First-principles data

Compound  Space group  Method  Result
La3CoSn7  Amm2  r²SCAN  Sn 5s orbital occupancy per atom 1.4; barycentre of the filled part of the Sn 5s band referenced to the Fermi energy -7.17 eV; Sn 5p orbital occupancy per atom 2.5; barycentre of the filled part of the Sn 5p band referenced to the Fermi energy -2.47 eV
BaAu2In  R-3m  r²SCAN  cell volume per atom 27.8 Å^3/atom